Simulation summary

Calculations on NaCsSiF6 (space group F-43m) with HSE06 hybrid DFT yield a magnetic moment of 0.00 μB/atom. Calculations on TiSe2 (space group R-3m) with r2SCAN meta-GGA yield a magnetic moment of 0.00 μB/atom. With optB86b-vdW, we obtain for InBO3 (space group R32) a magnetic moment of 0.00 μB/atom. Calculations on delafossite LuAgO2 with r2SCAN+rVV10 yield a magnetic moment of 0.00 μB/atom. Calculations on Sn5Nb3Sr (space group P6/mmm) with r2SCAN meta-GGA yield a magnetic moment of 0.00 μB/atom. With r2SCAN meta-GGA, we obtain for sulvanite-type Cu3TaS4 (space group P-43m) a magnetic moment of 0.00 μB/atom. Calculations on PbWO4 (space group Cc) with HSE06 hybrid DFT yield a magnetic moment of 0.00 μB/atom. Calculations on Be2MgAs2 (space group P-3m1) with HSE06 hybrid DFT yield a magnetic moment of 0.00 μB/atom. With r2SCAN meta-GGA, we obtain for Nd2TiO3S2 (space group Immm) (remark: 4f moments left out) a magnetic moment of 0.00 μB/atom. Calculations on InAg5Li2 (space group P4/mmm) with r2SCAN meta-GGA yield a magnetic moment of 0.00 μB/atom. With DFT (PBEsol), we obtain for CsHgSiTe3 (space group C2/m) a magnetic moment of 0.00 μB/atom. With r2SCAN meta-GGA, we obtain for ε-W2C a magnetic moment of 0.00 μB/atom.